Simulation summary

Within r²SCAN, hexagonal Rh2Ge (P63/mmc, no. 194) is found to have a formation energy of -0.36 eV/atom.
monoclinic potassium dichloroargentate(I) (KAgCl2) (P21/c, no. 14) was studied in r2SCAN+rVV10, where its formation energy equals -1.47 eV/atom.